Crystal, Symmetry, System, Theory, Theoretical widest gap in the density of states around EF [eV], Theoretical ε(lowest unoccupied) − ε(highest occupied) [eV]
Sr₂ScO₃Cl, #129, -, r2SCAN, 4.574, 4.574
Ge₅S₂Se₂Te, #8, "neutral Ge-site vacancy (V_Ge) (next to 1 S, 3 Se and 2 Te), 30-atom host supercell", mBEEF, 0.549, 0.000